Calculated properties

r2SCAN meta-GGA predicts that rhombohedral Y₃NO₃ in R3̄m, #166 has a volume of 15.7 Å³/atom.
rVV10 predicts that rhombohedral TaMn₃S₈ in R3̄m, #166 has a volume of 19.1 Å³/atom.
MACE-MPA-0+D3(BJ) (machine-learned potential) gives triclinic CF₅NS₂ in P1̄, #2 (pressure: 3 GPa) (remark: without LO-TO splitting) a highest zone-center phonon of 1905 cm-1.
HSE06 hybrid DFT predicts that hexagonal Rb₂AuCuTe₂ in P6̄m2, #187 has a computed smallest direct gap of 0.337 eV.
PBEsol+D3(BJ) gives cubic CsRbSe in F4̄3m, #216 a computed band gap of 1.74 eV.
r2SCAN meta-GGA gives NiAg4Al5 in P4/mmm a volume of 15.4 Å³/atom.
r2SCAN meta-GGA predicts that trigonal YAlN₂ in P3m1, #156 (-1.5% isotropic strain within the (101̄0) plane) (remark: without LO-TO splitting) has a highest zone-center phonon of 740 cm-1.
MACE-MPA-0 (machine-learned potential) gives SrY2Ag2Au in I4mm a bulk modulus of 49 GPa.
r2SCAN meta-GGA predicts that orthorhombic In₂SiGeO₇ in Imma, #74 has a density of 6.667 g/cm³, a mean distance to the nearest neighbour of 1.888 Å, a lattice constant a of 6.690 Å, a lattice constant b of 6.857 Å, a lattice constant c of 9.607 Å and a mean distance from Si to its 6 nearest neighbours of 1.793 Å.
GFN1-xTB (tight binding) predicts that rhombohedral ordered In₀.₂Al₀.₈P in R3m, #160 has a shear modulus (Hill average) of 33.35 GPa, a Young's modulus (Hill average) of 86.21 GPa, an elastic constant C11 of 118.1 GPa, an elastic constant C12 of 46.34 GPa, an elastic constant C13 of 40.38 GPa and an elastic constant C33 of 132.6 GPa.
BLYP+D3(BJ) gives rhombohedral lithium azide (LiN₃) in R3̄m, #166 (remark: doubtful) a hole mass (harmonic mean over directions) of 1.988 m_e.
GGA-PBEsol gives trigonal Nb₂VC₃ in P3̄m1, #164 a density of states within about 0.2 eV of the Fermi level of 0.417 states/eV per atom, a shear modulus (Hill average) of 208.9 GPa, a Young's modulus (Hill average) of 514.1 GPa, an elastic constant C11 of 585.7 GPa, an elastic constant C12 of 162.2 GPa and an elastic constant C13 of 208.1 GPa.